First-principles data

formula & symmetry & system & theory & computed band gap [eV] & measured \\
\hline
CuAu-I GaAlAs$_2$ & - & - & PBEsol+D3 & 0.81 & - \\
Al$_2$Te$_3$ & #146 & +1.5% shear, axes [1-100] and [0001] & HSE06@PBE & 1.30 & unstrained Al2Te3 (phase not stated): band gap = 2.5 eV \\
Ta2Nb2V2C5N & Pm & +2% biaxial strain in the (001) plane, other dimensions held & LDA & 0.00 & - \\
RhAuPb$_4$ & #97 & +1.6% strain along [110], no Poisson relaxation & PBEsol & 0.00 & - \\
CdZn$_2$S$_3$ & #156 & -1.6% (0001) biaxial strain & mBJ & 2.87 & - \\
famatinite Ga$_3$AlAs$_4$ & - & (100) plane strained biaxially by +1.5%, remaining dimensions unchanged & optB86b-vdW & 0.51 & Ga0.75Al0.25As (alloy, F-43m): band gap = 1.81 eV (film, 300 K, direct, reflectivity) \\
Ba$_3$ZrTi$_2$O$_9$ & #99 & +1.5% (001) biaxial strain & PBEsol & 1.71 & - \\
Cs2KInI6 & Fm-3m & -2.4% biaxial strain in the (001) plane & r2SCAN & 1.73 & - \\